Mg₂MnN₃ (space group Cmc2₁) by r2SCAN meta-GGA => magnetic moment 0.00 μ_B/atom